According to PBE+D3, Ge$_{3}$Si$_{3}$N$_{8}$ (space group P-6) (under biaxial strain of +3% in the (0001) plane, other dimensions fixed) has a CBM effective mass of 0.36 m₀.
According to r2SCAN+D3(BJ), H$_{2}$TeO$_{4}$ (space group P2$_{1}$2$_{1}$2$_{1}$) (cell parameters taken from H$_{2}$SeO$_{4}$) has a CBM effective mass of 0.57 m₀.
According to r2SCAN+D4, Al$_{2}$Ga$_{2}$P$_{3}$As (space group Pm) has a CBM effective mass of 0.30 m₀.
According to SCAN, the strontium lead zirconium oxide SrPbZr$_{2}$O$_{6}$ (space group P4/mmm) (remark: doubtful) has a CBM effective mass of 0.84 m₀.